Calculated properties

When a sheet of monoclinic FeYF₆ (C2/m, monoclinic) (1 ML) is calculated with LDA, the magnetic moment per atom is 0.6 Bohr magnetons per atom.
We ran r2SCAN+SOC on trigonal Fe₅Si (101̄0) (P3̄m1, trigonal) (6.8 Å thick layer) and found that its magnetic moment per atom is 2.1 Bohr magnetons per atom.
We ran HISS on orthorhombic Zn₂Fe (001) (Cmcm, orthorhombic) (6.3 Å thick layer) and found that its magnetic moment per atom is 1.0 Bohr magnetons per atom.
We ran r2SCAN+rVV10 on triclinic CrSr₂BaF₈ (P1̄, triclinic) and found that its magnetic moment per atom is 0.3 Bohr magnetons per atom.
We ran PBEsol on tetragonal FeDySi (P4/nmm, tetragonal) and found that its magnetic moment per atom is 1.7 Bohr magnetons per atom. In experiments on FeDySi (P4/nmm), the saturation moment per atom is 1.73 μB (PbFCl type).
We ran r2SCAN on trigonal NiLaO₆I (112̄0) (P312, trigonal) (7.8 Å thick layer) and found that its magnetic moment per atom is 0.1 Bohr magnetons per atom.
When tetragonal Zn₂Au₄Ce (100) (I4/mmm, tetragonal) (3.5 Å thick layer) is calculated with r2SCAN+SOC, the magnetic moment per atom is 0.2 Bohr magnetons per atom.
We ran PBEsol on a (10-10) film of Ga₂MnMg₆ (≈14-Å-thick layer with the outermost Ga substituted by In, indices in the ordered crystal's lattice basis) and found that its magnetic moment per atom is 0.4 Bohr magnetons per atom.
We ran EV93 on tetragonal Rh₂CeGe₂ (100) (I4/mmm, tetragonal) (8.2 Å thick layer) and found that its magnetic moment per atom is 0.1 Bohr magnetons per atom.
We ran AM05+SOC on tetragonal CrY₂MgB (P4/mmm, tetragonal) and found that its magnetic moment per atom is 0.5 Bohr magnetons per atom.
When a (100) film of Ni₄Pd (approximately 7 Å thick, {211} in cubic notation, with cobalt replacing the outermost nickel) is calculated with N12, the magnetic moment per atom is 0.8 Bohr magnetons per atom.
We ran HSE12 on a sheet of monoclinic MnV₂Br₆ (C2/m, monoclinic) (2 monolayers) (remark: not the ground state) and found that its magnetic moment per atom is 1.2 Bohr magnetons per atom.